Simulation summary

At the RPBE ΔSCF on r²SCAN+rVV10 geometries level, a C atom (in C2H2F3O2; bonded to H, 2 O and C) of reacted CF3COOH (turned into C2H2F3O2 (with H from the slab, on Ru)) on Ru(0001) with 1 ML of H in fcc sites (areal coverage of 0.99 per square nanometer) (remark: not checked against measurements; other products may be lower) shows a work-function-corrected C 1s BE shift (adsorbate-free surface Φ added) relative to C bonded to 2 O and C in gas-phase CF<sub>3</sub>COOH of -3.30 eV. According to r²SCAN ΔSCF on r²SCAN+rVV10 geometries, a C atom (in a molecule with no bond to the surface; bonded to 2 H, N and C; one of 4 alike) of intact adsorbed Hf(NEtMe)4 on CH<sub>3</sub>-functionalized a-SiO<sub>2</sub> with 4.1 Si-CH<sub>3</sub> sites per nm² (areal coverage of 0.69 per square nanometer) (remark: not checked against measurements; one small patch, and a learned potential made the glass) has a C 1s chemical shift referenced to the carbon atom bonded to 2 H, N and C in the free tetrakis(ethylmethylamido)hafnium molecule of -0.71 eV, an initial-state part of the C 1s shift (relative to C bonded to 2 H, N and C in gaseous Hf(NEtMe)4) of -0.06 eV and a final-state (screening) part of the C 1s shift (relative to C bonded to 2 H, N and C in gaseous Hf(NEtMe)4) of -0.65 eV. At the PBEsol ΔSCF on r²SCAN+rVV10 geometries level, a C atom (bonded to 2 H and 2 C; C-C 1.52 to 1.53 Å) of intact adsorbed BuPO3H2 on hydroxyl-covered monoclinic HfO<sub>2</sub>(-111) with OH densities of 2.3 nm⁻² (terminal) and 2.3 nm⁻² (bridging) (areal coverage of 0.76 per square nanometer) (remark: not checked against measurements; at best metastable, as a reacted form is lower) shows a core-level C 1s binding-energy shift (relative to C bonded to 2 H and 2 C in gaseous BuPO3H2, 1.52 and 1.52 Å from its heavy neighbours) of -1.14 eV.